First-principles data

| Crystal | Space group | System | Functional | Result | expt. |
|---|---|---|---|---|---|
| rock-salt ScS | Fm-3m | B substituting for S, 3.7% B | DFT-PBEsol | DOS near E<sub>F</sub> (about ±0.4 eV) 0.465 states/eV per atom | - |
| PdHg | P2<sub>1</sub>3 | - | PET-MAD-S 1.6 (machine-learned potential) | ΔH<sub>f</sub> -0.14 eV/atom | PdHg (P4/mmm): formation enthalpy -11.3 kcal/mol |
| MgZnTe<sub>2</sub> (010) surface | Pna2<sub>1</sub> | 4.4 Å film | HISS | electron affinity 2.64 eV | - |
| Pd<sub>3</sub>AgS<sub>4</sub> | P4<sub>2</sub>/m | S-site N, 1 in 16 | PET-OMAD-S+D3(BJ) (machine-learned potential) | substitutional energy 3.01 eV | - |